First-principles data

With r2SCAN+rVV10, we obtain for the etch step (*Si)2(*SiH)Si(OH) + HF(g) → (*Si)(*SiH)SiF(OH) + *SiH (HF breaking the Si-Si back bond) on Si(100)-(2×1), with one H on each dimer atom (1.18 nm² cell) a change in surface-normal dipole per cell at the TS vs. the pre-reaction surface (outward positive) of -0.15 e Å, a transition-state Hirshfeld charge of the reacting fluorine atom of -0.21 e, a transition-state Hirshfeld charge of the reacting hydrogen atom of 0.01 e and a Δμz per cell (surface with adsorbed products − initial surface, z pointing out of the surface) of 0.01 e Å.